Simulation summary

- Ga3Zr2(010) (space group Fdd2, no. 43), terminated by Ga over Zr and, on the other side, terminated by Zr over Ga: r2SCAN γ_avg 1.91 J m⁻², directionally averaged mean tensile surface stress f 1.7 N/m
- Sc8As4Se3(001) (space group C2/m, no. 12), terminated by Sc4As3 over Sc4AsSe3 and, on the other side, terminated by Sc4AsSe3 over Sc4As3: r2SCAN γ_avg 0.65 J m⁻², directionally averaged mean tensile surface stress f 1.6 N/m